DFT results

crystal  symmetry  system  functional  result
V3Cr5  P4/mmm, No. 123  -  DFT (PBEsol)  density of states N(E) averaged over approximately EF ± 0.2 eV 0.607 states/eV per atom
W4Pt  R-3m, No. 166  -  rev-vdW-DF2  density of states N(E) averaged over approximately EF ± 0.2 eV 0.952 states/eV per atom
LuYRu2Si2  P4mm, No. 99  -  optB86b-vdW  density of states N(E) averaged over approximately EF ± 0.2 eV 0.624 states/eV per atom
ReB2  R-3m, No. 166  -  DFT (PBEsol)  density of states N(E) averaged over approximately EF ± 0.2 eV 0.276 states/eV per atom
Ca2Ge4AsP3  Pm, No. 6  +2.25% shear strain between [010] and [001]  rVV10  density of states N(E) averaged over approximately EF ± 0.2 eV 0.061 states/eV per atom; total energy per atom referenced to zero strain 1.679 meV per atom; shear component of the stress tensor 1.062 GPa
EuScZn4  Pmmm  -  PBEsol+SOC  density of states N(E) averaged over approximately EF ± 0.2 eV 1.022 states/eV per atom; largest local magnetic moment (spin contribution) 6.474 μ_B; maximum absolute local orbital moment 0.402 μ_B
Ni2Si  Pmmn, No. 59  on the lattice of Ni2Ge  DFT-LDA  density of states N(E) averaged over approximately EF ± 0.2 eV 0.392 states/eV per atom
Ti3Ta  Cmcm, No. 63  -  hybrid DFT (HSE06)  density of states N(E) averaged over approximately EF ± 0.2 eV 0.574 states/eV per atom
HfTaNbC3  Imm2  -0.5% uniaxial strain along [100]  DFT-LDA  density of states N(E) averaged over approximately EF ± 0.2 eV 0.301 states/eV per atom
TaN  P-62m  at 8 GPa  WC  density of states N(E) averaged over approximately EF ± 0.2 eV 0.096 states/eV per atom
DyTi2Co2  I4/mmm, No. 139  -  LDA (VWN)  density of states N(E) averaged over approximately EF ± 0.2 eV 3.910 states/eV per atom; spin polarization near the Fermi level -79.40 %; largest local magnetic moment (spin contribution) 4.769 μ_B
SnTiTe4  P2/m  at 1.5 GPa  optB88-vdW  density of states N(E) averaged over approximately EF ± 0.2 eV 0.564 states/eV per atom